DFT results

Q: What does DFT (PBE) give for AuNi2Sn [Ama2, #40] (at the lattice parameters of AuCu2Sn)?
A: The computed VBM–CBM gap is 0.00 eV.